N on C's site with added H near the SiO2/4H-SiC(11-20) interface, 2.4 Å into the 4H-SiC from interface 1 by HISS (remark: one site in one model; involves a charge that breaks a bond of the interface's own; the passivant doesn't stay bonded at the defect; not checked against measurements) → detachment energy of hydrogen as a free atom, with the charge state staying at 0 3.11 eV, E_bind(H) (isolated-atom reference, exothermic positive, EF = E_CBM of 4H-SiC) 1.84 eV
Pt_Si + H near the Si3N4/Si(001) interface, 3.9 Å into the Si from interface 1 by r2SCAN meta-GGA (remark: one site in one model; not checked against measurements) → detachment energy of hydrogen as a free atom, with the charge state staying at +1 2.22 eV, detachment energy of hydrogen as a free atom, with the charge state staying at 0 2.08 eV, detachment energy of hydrogen as a free atom, with the charge state staying at -1 2.40 eV, detachment energy of hydrogen as a free atom, with the charge state staying at -2 2.45 eV, binding energy relative to an isolated H atom with the Fermi level at the Si valence band maximum (positive = bound) 2.16 eV, binding energy relative to an isolated H atom with the Fermi level at Si midgap (positive = bound) 2.08 eV
carbon substituting for oxygen together with added hydrogen near the amorphous Al2O3/amorphous InGaZnO4 interface, 3.5 Å into the amorphous InGaZnO4 from interface 2 by r2SCAN meta-GGA (remark: one site in one model; includes a wider rearrangement of the stack; an unsure charge correction; the passivant doesn't stay bonded at the defect; not checked against measurements) → energy released on binding a free H atom, with the Fermi level at the valence-band maximum of amorphous InGaZnO4 4.01 eV, binding energy Eb referenced to an isolated H atom, positive for a bound state, for the Fermi level at the middle of the amorphous InGaZnO4 band gap 3.25 eV, E_bind of H (isolated-atom reference, positive = stable against loss of the atom), EF at the amorphous InGaZnO4 CBM 2.51 eV
Mg on Ga's site with added H near the interface of Al2O3 on GaN(0001), 0.6 Å into the GaN from interface 1, the Ga face, (0001), of GaN against Al2O3 by HISS (remark: one site in one model; not checked against measurements) → detachment energy of hydrogen as a free atom, with the charge state staying at 0 4.59 eV, binding energy with respect to free atomic hydrogen (positive if favorable) for a Fermi level at the GaN valence band edge 3.85 eV, binding energy with respect to free atomic hydrogen for a mid-gap Fermi level in GaN (positive means favourable) 2.92 eV, BE w.r.t. free H atom (positive = bound, EF at GaN CB edge) 0.89 eV
interfacial In dangling bond backed by two P and one O, with H added, in HfO2 on In-terminated InP(001), 1.0 Å into the InP from interface 2, the lower cation-terminated (001) face of InP against HfO2 by r2SCAN meta-GGA (remark: one site in one model; a lower structure may be missing; not checked against measurements) → binding energy with respect to free atomic hydrogen for a mid-gap Fermi level in InP (positive means favourable) 1.42 eV, BE w.r.t. free H atom (positive = bound, EF at InP CB edge) 1.92 eV
regular Ge-Ge bond near the GeO2/Ge(001) interface with an H atom added, 1.1 Å into the Ge from interface 1 by r2SCAN meta-GGA (remark: one site in one model; the passivant doesn't stay bonded at the defect; the defect moves or rebonds away from this site; includes a wider rearrangement of the stack; not checked against measurements) → detachment energy of hydrogen as a free atom, with the charge state staying at 0 2.06 eV, binding energy relative to an isolated H atom with the Fermi level at Ge midgap (positive = bound) 2.32 eV, E_bind (isolated H atom reference, EF = E_CBM(Ge), > 0 if bound) 2.45 eV
O dangling bond (back-bonded to two Hf atoms) with added H near the amorphous HfO2/monolayer MoS2 interface, 1.2 Å into the amorphous HfO2 from interface 2 by HSE06+D3(BJ) (remark: one site in one model; a lower structure may be missing; not checked against measurements) → detachment energy of hydrogen as a free atom, with the charge state staying at 0 5.10 eV, ΔEb (positive if bound) vs. a free H atom, EF = (E_VBM + E_CBM)/2 of monolayer MoS2 4.29 eV, binding energy relative to a free H atom, positive if bound, Fermi level at the conduction-band bottom of 1L MoS2 3.23 eV